First-principles data

Compound & System & Theory & Remark & Result \\
\hline
hydroxylated (101) face of α-cristobalite SiO2 with 4.9 OH nm⁻² present as single silanols & band of the O-C stretch of CH3 bonded to O (the 3rd highest in wavenumber of 3 such; one mode per cell) at the reacting site before the step O-Hf(OMe)3* + H2S → O-Hf(OMe)2(SH)* + MeOH (earlier: Hf(OMe)4 monomer binds at O-H and loses OMe as MeOH), 1.6 nm² cell & GGA-PBEsol & not checked against measurements; rough, from few k-points & IR intensity per cell summed over both in-plane directions 230 km/mol \\
β-Si3N4(0001) functionalized with NH2 at 6.0/nm² and NH at 6.0/nm² & band of the antisymmetric Si-N stretch of NH2 bonded to two Si (one mode per cell) at the reacting site before the step N-MoF5* + NH3 → N-MoF4(NH2)* + HF (earlier: MoF6 binds at N-H and loses F as HF; one surface proton had also moved), 1.5 nm² cell & r²SCAN+rVV10 & not checked against measurements; less sure, as it couples to atoms that were held & IR intensity per cell with the field normal to the surface 4.0 km/mol \\
amorphous InGaZnO4 with 6.9 OH/nm² & band of the O-H stretch of OH bonded to Ga (one mode per cell) at the reacting site after the step O-AlCl2* + H2O → O-AlCl(OH)* + HCl (earlier: AlCl3 monomer binds at O-H and loses Cl as HCl), 1.2 nm² cell & GGA-PBEsol & not checked against measurements; one small patch, and a learned potential made the glass; the product may have lower forms; rough, from few k-points & IR intensity per cell summed over both in-plane directions 7.7 km/mol \\
otherwise H-covered Si(110) & band of the twist of BH2 bonded to two Ge (mixed with the wag of H bonded to B and Ge; one mode per cell) at the reacting site after the step B2H6(g) → BH3* + BH3(g) (at two bonded surface atoms (bare Ge and bare Ge)), 1.3 nm² cell & rev-vdW-DF2 & not checked against measurements; the product may have lower forms & IR intensity per cell with the field normal to the surface 1.6 km/mol \\
germanium (100)-(2×1) surface with one SH group and one hydrogen atom per dimer and the groups lined up on one side of the row & band of the S-H stretch of weakly hydrogen-bonded SH bonded to Ge (one mode per cell) at the reacting site before the step S-H* + SiMe3(NMe2) → S-SiMe3* + HNMe2, 1.3 nm² cell & r²SCAN+rVV10 & not checked against measurements & IR intensity per cell with the field normal to the surface 0.1 km/mol \\